DFT results

Formula; System; Functional; Remark; Result
dissociation of adsorbed MoBr₄ into adsorbed MoBr₃ and Br on B-precovered Mo(110) (23.2 B atoms per nm²); 1.12 nm² surface supercell; rev-vdW-DF2; "this method missed its lab check on clean surfaces' barriers; no saddle was found on the path"; highest energy on the proposed pathway, relative to the vapor-phase reactant -1.51 eV
clean (101̄0) facet of GaN; ordered monolayer of C6H6O (R-OH → RO* + H*, R = phenyl, H* on a surface anion); rev-vdW-DF2; "not checked against measurements; a small difference, which magnifies errors"; "reaction energy ΔEr per molecule inserted into the monolayer (from 2.43 to 3.04 molecules/nm², negative if downhill) -3.3 eV; reaction energy ΔEr per molecule inserted into the monolayer (from 3.04 to 4.06 molecules/nm², negative if downhill) -1.9 eV"